Q: What does r²SCAN on r²SCAN+rVV10 geometries give for reacted SiHCl3 (split into Cl2HSi (on Cu) and Cl (on Cu)) on clean (100) surface of copper (coverage = 0.99/nm2) (remark: other products may be lower)?
A: The work function with the adsorbate is 4.92 eV.

Q: What does r²SCAN on r²SCAN+rVV10 geometries give for intact adsorbed SiH3 on bare TiN(100) (coverage 0.86 per nm²)?
A: The work function with the adsorbate is 3.48 eV.

Task: estimate the r²SCAN on r²SCAN+rVV10 geometries result for intact adsorbed NbCl5 on clean (111) surface of iridium (coverage = 0.98/nm2).
Answer: work function with the adsorbate 5.74 eV